- LaNi5Ge2 (Immm): anisotropic Eliashberg theory in r2SCAN superconducting transition temperature from anisotropic Eliashberg theory in r2SCAN, including any correction for spin-orbit coupling 0.0 K
- Y4Ni3Zn (Pmm2): anisotropic Eliashberg theory in r2SCAN superconducting transition temperature from anisotropic Eliashberg theory in r2SCAN, including any correction for spin-orbit coupling 0.5 K
- NaNb2CS2 (P63/mmc), spin-orbit: if heavy: anisotropic Eliashberg theory in r2SCAN superconducting transition temperature from anisotropic Eliashberg theory in r2SCAN, including any correction for spin-orbit coupling 2.9 K
- MgAl (Pmma), spin-orbit: if heavy: anisotropic Eliashberg theory in r2SCAN superconducting transition temperature from anisotropic Eliashberg theory in r2SCAN, including any correction for spin-orbit coupling 0.5 K
- Cu2ZnS6 (Pnnm), spin-orbit: if heavy: anisotropic Eliashberg theory in r2SCAN superconducting transition temperature from anisotropic Eliashberg theory in r2SCAN, including any correction for spin-orbit coupling 0.0 K
- Mo2Ga2C (P63/mmc): anisotropic Eliashberg theory in r2SCAN superconducting transition temperature from anisotropic Eliashberg theory in r2SCAN, including any correction for spin-orbit coupling 0.0 K
- Sc7S8 (Fm-3m), spin-orbit: if heavy: anisotropic Eliashberg theory in r2SCAN superconducting transition temperature from anisotropic Eliashberg theory in r2SCAN, including any correction for spin-orbit coupling 0.7 K
- Be8BC3 (Pm-3m), spin-orbit: if heavy: anisotropic Eliashberg theory in r2SCAN superconducting transition temperature from anisotropic Eliashberg theory in r2SCAN, including any correction for spin-orbit coupling 1.6 K